First-principles data

orthorhombic MnInBr3 (Pnma)
functional: r2SCAN+U+rVV10
mean Bader charge (Mn): 1.35 e
mean Bader charge (In): 0.75 e
mean Bader charge (Br): -0.70 e

tetragonal WNi3Pt4 (I4/mmm)
functional: DFT-r2SCAN
nearest neighbours (Ni–Pt): 2.63 Å
nearest neighbours (W–Pt): 2.67 Å

La3NiIn5 (P-62m)
functional: DFT-r2SCAN
plasma frequency: 2.12 eV
rms Fermi velocity: 3.14 ×10⁵ m/s
resistivity times mean free path: 38.0 ×10⁻¹⁶ Ω m²
lowest plasma frequency: 1.90 eV
highest plasma frequency: 2.22 eV
resistivity times mean free path along best axis: 36.9 ×10⁻¹⁶ Ω m²

tetragonal GaTh5Se4 (I4/m)
functional: r2SCAN+rVV10
formation energy: -1.5 eV/atom